RPBE//rev-vdW-DF2 gives NO on CsCl-type RuSi(110) terminated by both Ru and Si (remark: the same calculation in rev-vdW-DF2 missed its lab check) an adsorption energy (negative if bound) of -1.58 eV and a formation energy (against NH3(g), H2O(g) and H2(g)) of 2.51 eV.
RPBE//rev-vdW-DF2 gives AlI* on Al/Sc-terminated Al3Sc(111) (remark: the same calculation in rev-vdW-DF2 missed its lab check) an adsorption energy (negative if bound) of -1.86 eV and a formation energy (against Al(s), HI(g) and H2(g)) of -1.46 eV.
rev-vdW-DF2 predicts that Cl adatom on the Mo(321) surface with an initial B areal density of 23.4 nm⁻² (1.11 nm² surface supercell) (remark: this method missed its lab check on clean surfaces; the surface itself rearranges; the layer rearranges into a lower form than its reference) has an adsorption energy (negative if bound) of -3.06 eV and a change in adsorption energy from the clean surface (positive if weaker) of 1.64 eV.
r2SCAN+rVV10 predicts that 1,5-cyclooctadiene adsorbed on hydroxylated α-Al2O3(0001), with 15.3 bridging OH per nm² (coverage 0.73 per nm², intact) (remark: not checked against measurements) has an adsorption energy (negative if bound) of -0.76 eV.